Q: What does r²SCAN give for intermetallic TaVPd [P4/nmm, #129]?
A: The mean Bader effective charge Q$_{B}$ of Ta is 0.49 e, the mean Bader effective charge Q$_{B}$ of V is 0.29 e and the mean Bader effective charge Q$_{B}$ of Pd is -0.79 e.

Task: estimate the r²SCAN result for Li$_{2}$ZrWN$_{4}$ (lithium zirconium tungsten nitride) [Pmn2$_{1}$, #31].
Answer: mean Bader effective charge Q$_{B}$ of Li 0.89 e, mean Bader effective charge Q$_{B}$ of Zr 2.35 e, mean Bader effective charge Q$_{B}$ of W 2.48 e and mean Bader effective charge Q$_{B}$ of N -1.65 e